Calculated properties

Formula & Space group & Theory & Remark & Magnetic moment per atom [Bohr magnetons per atom] \\
\hline
Zr27Ti26GeC54 & P-1 & r2SCAN & - & 0.00 \\
MnAl7Ti8N16 & P-1 & r2SCAN & - & 0.00 \\
Li15Mg4Ge & P4/mmm & r2SCAN+rVV10 & the magnetic order is undecided & 0.04 \\
BaTa2V2O11 & R-3m & r2SCAN+U & - & 0.00 \\
Ba5Si8O21 & C2/c & r2SCAN & - & 0.00 \\
nickel(II) selenate & Cmcm & r2SCAN & - & 0.00 \\
TaVW & Imma & r2SCAN & - & 0.00 \\
Bi4GeSe7 & P-3m1 & r2SCAN+rVV10 & - & 0.00 \\
Sc5Zr3N8 & R-3m & PBEsol & - & 0.00 \\
LuH3 & P-3c1 & HSE06 & - & 0.00 \\
Zr7Ta8ZnC16 & P-1 & r2SCAN & - & 0.00 \\
wurtzite gallium monoarsenide & - & r2SCAN & - & 0.00 \\
Cd2Al2O5 & R3m & r2SCAN & - & 0.00 \\
Al2Te2Se & Imm2 & r2SCAN+rVV10 & - & 0.00 \\
Ca2Al7 & R-3m & r2SCAN & - & 0.00 \\
SrCu4F12 & Immm & r2SCAN+U & - & 0.00 \\